| Crystal | Case | Theory | Remark | Result |
|---|---|---|---|---|
| gas-phase reaction Bi(NiPr2)3 → Bi(NHiPr)(NiPr2)2 + propene | - | ωB97M(2)//PBE0-D3(BJ) | not checked against measurements | reaction enthalpy ΔHr at T = 298 K 42.5 kJ mol⁻¹ |
| a-InGaZnO4 cooled at a rate of 270 × 10¹² K/s | In atom (with a share of the trapped electrons; neighbours O at 2.07, 2.19, 2.19, 2.23 and 2.41 Å; nearest metal In at 2.84 Å; 3.82 Å from the defect) at an O vacancy holding one H (charge -1; as H on metal; the missing O was bonded to 2 In and 1 Zn; nearest metals In at 1.9 Å, In at 2.0 Å, In at 2.6 Å, Ga at 3.2 Å and Ga at 3.3 Å) | r2SCAN ΔSCF | not checked against measurements; a learned potential made the glass; metals trap two of the electrons, and in HSE06 such forms are almost never as stable as charge +1; includes a lasting rearrangement of the glass; without the cell's charged background, about 0.2 eV higher per unit of positive charge | In 3d core-level shift (CLS) from the mean In binding energy in the pristine film -0.53 eV |